Computed values

At the PBEsol ΔSCF on r2SCAN+rVV10 geometries level, a C atom (bonded to O and 2 C; one of 3 alike) of intact adsorbed Ru(acac)3 on clean Ru(0001) (areal coverage of 0.63 per square nanometer) (remark: its lab check passed, but had no case like this; partly dissociated, with a bond stretched by over 18%) shows an E$_B$(C 1s) (E$_F$ = 0, calibrated to one experimental line) of 285.98 eV.
At the HSE06 hybrid DFT level, Zr$_\text{Si}$-Sn$_\text{Si}$ in alpha-quartz SiO$_2$ [P3$_2$21] (charge +1, spin 1/2, about C1 symmetry, nucleus: Si with 4 O at 1.60 to 1.61 Å, 3.38 Å from the atom with the most spin) (remark: the isotropic part lacks core polarization) shows a ²⁹Si isotropic hyperfine coupling constant of 1.25 MHz and a ²⁹Si anisotropic HFCC A$_{aniso}$ (A∥ = A$_{iso}$ + 2A_aniso) of -0.39 MHz.
At the binary-encounter-Bethe (BEB) theory on G0W0 levels//ωB97X-D3(BJ) level, gaseous RhH(OAc)2 (name: bis(acetato)hydridorhodium) (remark: not checked against measurements) shows a peak total electron-impact ionisation cross-section of 22.4 Å² and an electron ionization (EI) cross-section peak energy of 86 eV.
At the PW6B95-D3(BJ)//ωB97X-D3(BJ) level, the gas-phase protolysis Cu(P(CH3)3)(acac) + HCl → Cu(P(CH3)3)Cl + Hacac (Hacac: acetylacetone (enol), acac: acetylacetonate) (remark: the same calculation in ωB97M-V missed its lab check on transition metals' reaction enthalpies) shows a molar reaction enthalpy Δ$_r$H at T = 298 K of -49.4 kJ/mol.
At the DD-PBE0 on HSE06 geometries level, the Pd$_\text{Al}$ defect in AlN (aluminum nitride) (charge +1, spin 1, about C3v symmetry, nucleus: N with 3 Al at 1.88 to 1.91 Å and 1 Pd at 2.04 Å, 2.04 Å from the atom with the most spin, mean of 3 alike) shows an a$_{iso}$(¹⁴N) of 9.24 MHz, an axial part b of the ¹⁴N hyperfine interaction (A∥ = a$_{iso}$ + 2b) of 6.84 MHz, a ¹⁴N nuclear quadrupole coupling constant of 3.29 MHz and a site spin magnetisation (Voronoi-cell integration) of 0.337 electrons.
At the HSE06 on r2SCAN geometries level, an O atom (neighbours In at 2.12 Å (which has 6 O), In at 2.14 Å (3 O), Zn at 2.15 Å (4 O), In at 2.20 Å (5 O); 2.47 Å from the defect) at an O vacancy with one H 3.6 Å away (charge 0; as H on metal; the missing O was bonded to 3 In; the metals nearest to the vacant site are In at 2.0 Å, In at 2.0 Å, In at 2.7 Å, In at 3.4 Å and In at 3.5 Å) in amorphous In-Zn oxide (In:Zn = 2:1) (remark: not checked against measurements; a learned potential made the glass; it may ionize in a larger cell; this form is never the stable one in HSE06) shows a ¹⁷O isotropic hyperfine coupling constant of -28.9 MHz, a ¹⁷O HFC tensor principal value of least magnitude of -21.4 MHz, an intermediate-magnitude ¹⁷O A-tensor principal component of -21.6 MHz and a largest-magnitude principal value of the ¹⁷O hyperfine tensor of -43.9 MHz.
At the PBEsol at r2SCAN's lattice level, H$_\text{i}$-V$_\text{Sc}$ in cubic Sc$_2$O$_3$ (C1-symmetric defect with net charge 0) shows a d(H–O) at the defect of 1.000 Å, a H···O distance from the defect H atom to the nearest acceptor it points toward of 1.913 Å and a d(O–O) at the defect of 1.492 Å.
At the LAK on r2SCAN geometries level, an O atom (bonded to 3 In and 1 Zn; 2.90 Å from the defect) at an O vacancy (charge +2; the missing O was bonded to 2 In and 2 Zn; nearest metals Zn at 2.1 Å, In at 2.3 Å, Zn at 2.5 Å, In at 3.0 Å and In at 3.6 Å) in indium zinc oxide (amorphous, 1 In per 1 Zn) (remark: such values missed their lab check; a learned potential made the glass; includes a lasting rearrangement of the glass) shows a ¹⁷O quadrupolar coupling constant C_Q of 1.97 MHz.
According to ωB97M-V//r2SCAN+rVV10, the etch step (*Ge)2(*GeH)Ge(SH) + HF(g) + H2O(g) → (*Ge)(*GeH)GeF(SH) + *GeH + H2O(g) (HF breaking the Ge-Ge back bond, with H2O as the proton's relay) on half-SH, half-H terminated Ge(100)-(2×1) surface (one of each per dimer, every SH on the same side of the row) (at the site Ge, initially S at 2.26 Å and Ge at 2.45, 2.46, 2.50 Å, surface cell of 1.28 nm²) (remark: not checked against measurements) has an E$_{coads}$ of both molecules before reaction (negative if bound) of -1.02 eV, a reaction energy from the separated reactants to the separated products of 0.45 eV, an energy of reaction at the most favorable site found, from isolated reactants to desorbed products of 0.20 eV and an energy of reaction from the isolated reactants to the adsorbed products, without desorption of -0.06 eV.
According to r2SCAN meta-GGA, a Ga atom (bonded to 4 O; 3.22 Å from the defect) at interstitial H (charge -1; as H on metal; nearest metals Ga at 1.6 Å, Zn at 2.1 Å, In at 2.8 Å, Zn at 3.0 Å and Zn at 3.2 Å) in amorphous 1:2:1 indium-gallium-zinc oxide (remark: such values missed their lab check; a learned potential made the glass; usually not the lowest form at this charge) has a C_Q(⁷¹Ga) of -22.1 MHz and an asymmetry parameter of the nuclear quadrupole interaction of 0.70.
According to r2SCAN+rVV10, the ligand transfer F* + Si(CH3)4 → CH3* + SiF(CH3)3, which hands CH3 to a top Ga atom (originally bonded to 3 N and 3 F) on GaN(0001) with three F for every four top Ga atoms (surface unit cell of 1.40 nm²) (remark: this method missed its lab check on barriers; a higher saddle may lie on the way; a more strongly bound state lies off this path; other bonds change too; the polar slab has an unscreened field) has an overall barrier height with desorption, max(E$_j$ − E$_i$) for state j after state i of 0.94 eV.
At the HISS level, interstitial H near the Si(001)/Al$_2$O$_3$ interface (0.8 Å into the Si from interface 1, the upper (001) face of Si against Al2O3, bonded to 1 O at charge +1, bonded to 1 Si at charge -1) (remark: one site in one model; its rebonding leaves an atom further out short of a bond; its depth differs with its charge; the same calculation in HSE06 missed its lab check) shows an effective correlation energy U_eff at charge state 0 of -0.82 eV.